monoclinic Ni6IrZn2 (space group No. 12) | r2SCAN | volume: 12 A^3/atom
triclinic C16H22F4I2N2 (space group No. 2) | r²SCAN+rVV10 | I 5p electron count per atom (filled states): 4.8 | occupied I 5p band centre relative to the VBM: -1.59 eV | F 2p electron count per atom (filled states): 5.2 | occupied F 2p band centre relative to the VBM: -6.27 eV
tetragonal MgAgGa14 (space group No. 123) | r2SCAN | absorption cross section per unit volume of a small sphere in water from 400 to 700 nm: 2.6 μm²/μm³ | absorption cross section per unit volume of a small sphere in water from 700 to 1350 nm: 0.68 μm²/μm³
Au5Ga (space group Cmmm) | r2SCAN | absorption cross section per unit volume of a small sphere in water from 400 to 700 nm: 23 μm²/μm³ | absorption cross section per unit volume of a small sphere in water from 700 to 1350 nm: 2.4 μm²/μm³